* cubic elemental tantalum (Ta) [Im-3m], step kink (step edge ∥ [001]) on the (110) surface, non-reconstructed (14 7 -1) vicinal model, 11.5 Å between kinks, 7.0 Å terraces: RPBE on rescaled PBEsol geometries (remark: the same calculation in r2SCAN+rVV10 missed its lab check) kink formation energy E_k 262 meV, inverse linear density of thermal kinks estimated at 25 °C with no kink–kink interaction 4300 nm, inverse linear density of thermal kinks estimated at 200 °C with no kink–kink interaction 100 nm, inverse linear density of thermal kinks estimated at 400 °C with no kink–kink interaction 15 nm